DFT results

BeSb4Zn [P41], (001) slab | DFT-r2SCAN | surface energy per unit area: 0.4 J/m2
Au2InGaTe4 [I222], temperature: 600, bands: hse06, carriers: holes, doping: 19 | strained cells' levels (r2SCAN, without spin-orbit coupling) | deformation potential constant for holes: 2.2 eV
Al3As3BeSe [Pmn21] | HSEsol | calculated VBM–CBM gap: 2.3 eV
MgO6Pt3 [R3] | harmonic phonons in HSE06 (as a correction to r2SCAN's, with PBEsol+U's Born charges) | HSE06 mean phonon frequency ⟨ω⟩: 377 cm⁻¹ | HSE06 zero-point energy: 70.1 meV per atom | lowest phonon frequency at cell-doubling wavevectors (HSE06, negative if imaginary): 60 cm⁻¹ | maximum phonon frequency (HSE06): 663 cm⁻¹ | 1D u_rms (Mg, 0 K, HSE06): 0.052 Å | HSE06 mean force constant of Mg: 125 N/m